crystal  symmetry  case  functional  remark  result
La2CrO6  I-42m  -0.5% biaxial strain in the (001) plane  WC  doubtful  hole effective mass (harmonic mean over directions) 2.353 m_e
Li<sub>5</sub>NCl<sub>2</sub>  R-3m  under 12 GPa  PET-MAD-S 1.6+D3(BJ) (machine-learned potential)  without LO-TO splitting  highest-frequency Γ mode without LO–TO splitting 850 cm-1